{"compound": "wurtzite ZnO", "space_group": "P63mc", "system": "Ir on Zn's site, charge +2, spin 1/2, about Cs symmetry, nucleus: O with 4 Zn at 1.94 to 1.98 Å, 5.05 Å from the atom with the most spin, mean of 2 alike", "method": "r2SCAN on HSE06 geometries", "remark": "sensitive to the k-mesh", "nuclear quadrupole coupling constant of ¹⁷O [MHz]": -0.41, "Voronoi atomic spin population ρ [electrons]": 0.007}
{"compound": "α-quartz SiO2", "space_group": "P3221", "system": "S on O's site next to Zr on Si's site, charge +1, spin 1/2, about C1 symmetry, nucleus: O with 1 Si at 1.61 Å and 1 Zr at 1.94 Å, 2.82 Å from the atom with the most spin", "method": "r2SCAN on HSE06 geometries", "nuclear quadrupole coupling constant of ¹⁷O [MHz]": -2.52, "Voronoi atomic spin population ρ [electrons]": 0.041}
{"compound": "rock-salt magnesium oxide", "system": "boron–scandium defect pair (BMg–ScMg), charge -1, spin 1/2, about Cs symmetry, nucleus: O with 5 Mg at 2.05 to 2.21 Å and 1 Sc at 2.13 Å, 2.96 Å from the atom with the most spin", "method": "r2SCAN on HSE06 geometries", "nuclear quadrupole coupling constant of ¹⁷O [MHz]": -1.25, "Voronoi atomic spin population ρ [electrons]": 0.033}
{"compound": "α-alumina", "space_group": "R-3c", "system": "substitutional nickel on the aluminum site (NiAl), charge -2, spin 1/2, about C1 symmetry, nucleus: O with 3 Al at 1.77 to 1.87 Å, 2.37 Å from the atom with the most spin", "method": "r2SCAN on HSE06 geometries", "nuclear quadrupole coupling constant of ¹⁷O [MHz]": 2.92, "Voronoi atomic spin population ρ [electrons]": 0.002}
{"compound": "ferroelectric orthorhombic hafnium oxide", "system": "substitutional strontium on the hafnium site (SrHf), charge -1, spin 1/2, about C1 symmetry, nucleus: O with 1 O at 2.07 Å and 4 Hf at 2.18 to 2.32 Å, 2.07 Å from the atom with the most spin", "method": "r2SCAN on HSE06 geometries", "remark": "this charge is never the stable one; the electron may be partly the host's own", "nuclear quadrupole coupling constant of ¹⁷O [MHz]": -5.31, "Voronoi atomic spin population ρ [electrons]": 0.350}
{"compound": "rutile germanium dioxide", "space_group": "P4_2/mnm", "system": "aluminum–vacancy defect pair (AlGe–VO), charge 0, spin 1/2, about C2v symmetry, nucleus: O with 3 Ge at 1.87 to 1.91 Å, 1.88 Å from the atom with the most spin, mean of 2 alike", "method": "r2SCAN on HSE06 geometries", "remark": "this charge is never the stable one", "nuclear quadrupole coupling constant of ¹⁷O [MHz]": 8.16, "Voronoi atomic spin population ρ [electrons]": 0.026}
{"compound": "wurtzite aluminum nitride", "space_group": "P6_3mc", "system": "oxygen–titanium defect pair (ON–TiAl), charge 0, spin 1, about Cs symmetry, nucleus: O with 3 Al at 1.86 to 1.89 Å and 1 Ti at 2.16 Å, part of the defect, 2.16 Å from the atom with the most spin", "method": "r2SCAN on HSE06 geometries", "nuclear quadrupole coupling constant of ¹⁷O [MHz]": 1.69, "Voronoi atomic spin population ρ [electrons]": 0.078}
{"compound": "monoclinic zirconia", "system": "substitutional scandium on the zirconium site (ScZr), charge +1, spin 1, about C1 symmetry, nucleus: O with 3 Zr at 2.05 to 2.22 Å, 4.08 Å from the atom with the most spin", "method": "r2SCAN on HSE06 geometries", "remark": "a lower, rearranged state exists", "nuclear quadrupole coupling constant of ¹⁷O [MHz]": -2.19, "Voronoi atomic spin population ρ [electrons]": 0.117}
{"compound": "beta-gallium oxide", "system": "calcium–gallium defect pair (Ca_Ga–Ga_i), charge +1, spin 1/2, on the Ga site with 6 O at a mean 2.00 Å, about C1 symmetry, nucleus: O with 4 Ga at 1.90 to 2.11 Å, 2.92 Å from the atom with the most spin", "method": "r2SCAN on HSE06 geometries", "remark": "this charge is never the stable one", "nuclear quadrupole coupling constant of ¹⁷O [MHz]": -1.93, "Voronoi atomic spin population ρ [electrons]": 0.068}
{"compound": "c-indium oxide", "system": "substitutional bismuth on the indium site (BiIn), charge +1, spin 1/2, on the In site with 6 O at a mean 2.19 Å, about C2 symmetry, nucleus: O with 3 In at 2.17 to 2.26 Å and 1 Bi at 2.23 Å, 2.23 Å from the atom with the most spin, mean of 2 alike", "method": "hybrid DFT (HSE06)", "remark": "the sign means little, as η is near 1", "nuclear quadrupole coupling constant of ¹⁷O [MHz]": -2.51, "EFG asymmetry parameter η": 0.96}
{"compound": "zircon-type ZrSiO4", "system": "fluorine–hydrogen defect pair (F_O–H_i), charge +1, spin 1/2, about C1 symmetry, nucleus: O with 1 Si at 1.62 Å and 2 Zr at 2.13 to 2.27 Å, 2.27 Å from the atom with the most spin", "method": "r2SCAN on HSE06 geometries", "remark": "this charge is never the stable one", "nuclear quadrupole coupling constant of ¹⁷O [MHz]": -2.70, "Voronoi atomic spin population ρ [electrons]": 0.014}
{"compound": "rutile titanium dioxide", "system": "gallium–hydrogen defect pair (Ga_Ti–H_i), charge -1, spin 1/2, about C1 symmetry, nucleus: O with 3 Ti at 1.86 to 2.04 Å, 2.04 Å from the atom with the most spin", "method": "r2SCAN on HSE06 geometries", "remark": "the sign means little, as η is near 1", "nuclear quadrupole coupling constant of ¹⁷O [MHz]": 1.26}